ordered HgSe<sub>0.8</sub>Te<sub>0.2</sub> (I-4m2, no. 119) / LDA / formation energy: -0.19 eV per atom
ordered Cd<sub>0.8</sub>Hg<sub>0.2</sub>S (I-4m2, no. 119) / TPSS / formation energy: -0.51 eV per atom
magnesium telluride (Fm-3m, no. 225), relaxed from the rocksalt structure / PET-MAD-S 1.6+D3(BJ) (machine-learned potential) / formation energy: -1.02 eV per atom [experiment: MgTe (wurtzite, P63mc): formation enthalpy = -209.3 kJ/mol (298 K)]
NbO<sub>8</sub>P<sub>2</sub>Ta (I-4m2, no. 119) / MACE-MPA-0 (machine-learned potential) / formation energy: -2.20 eV per atom
TlCuO (Pmmm) / revTPSS (remark: doubtful: it includes the strain energy of another functional's geometry) / formation energy: -0.27 eV per atom
LuGaAl2O6 (R3) / GGA-PBE / formation energy: -2.83 eV per atom
Ba2CaReS6 (I4/m) / GGA-PBEsol / formation energy: -1.30 eV per atom
Ba<sub>2</sub>O<sub>9</sub>SrTi<sub>3</sub> (P4mm, no. 99) / SevenNet-l3i5+D3(BJ) (machine-learned potential) / formation energy: -3.20 eV per atom
Co<sub>7</sub>Ni<sub>6</sub>W<sub>13</sub> (R-3m, no. 166) / GGA-PBE / formation energy: -0.02 eV per atom
Ag2AlBZrO6 (R3m) / MACE-MPA-0 (machine-learned potential) / formation energy: -2.07 eV per atom
Li2AuAgSn2 (P-6m2) / rSCAN (remark: doubtful: it includes the strain energy of another functional's geometry) / formation energy: -0.30 eV per atom
BiInSeTe<sub>2</sub> (R3m, no. 160) / rVV10 / formation energy: -0.29 eV per atom
CGePbSn (Pmm2, no. 25) / GGA-PBE / formation energy: 0.78 eV per atom
CoInNi (P3m1, no. 156) / GGA-PBEsol / formation energy: 0.06 eV per atom
B<sub>4</sub>Cr<sub>4</sub>FeMn (P4/m, no. 83) / LDA (remark: doubtful: it includes the strain energy of another functional's geometry) / formation energy: -0.51 eV per atom
C1b MnNiSb / PET-OMat-S (machine-learned potential) / formation energy: -0.21 eV per atom
19H-silicon carbide / r²SCAN / formation energy: -0.36 eV per atom [experiment: SiC (β, cubic, F-43m): formation enthalpy = -65.3 kJ/mol (298 K)]
ScCu2GaO4 (P312) / GGA-PBEsol / formation energy: -1.88 eV per atom
CdIn<sub>4</sub>MgO<sub>8</sub> (F-43m, no. 216) / PBEsol+D3 (remark: doubtful: it includes the strain energy of another functional's geometry) / formation energy: -1.82 eV per atom
HfO<sub>6</sub>SnSr<sub>2</sub> (C2/m, no. 12) / r²SCAN / formation energy: -3.14 eV per atom
Ag<sub>2</sub>SnZn (Fm-3m, no. 225) / GGA-PBEsol / formation energy: 0.09 eV per atom
CoCs<sub>2</sub>F<sub>6</sub>Mg (P4/mmm, no. 123) / PBE+U / formation energy: -3.01 eV per atom
BiO<sub>6</sub>Sr<sub>2</sub>Ta (P4/mmm, no. 123) / r²SCAN / formation energy: -2.50 eV per atom
SrAl2HfO6 (R32) / LDA (remark: doubtful: it includes the strain energy of another functional's geometry) / formation energy: -3.38 eV per atom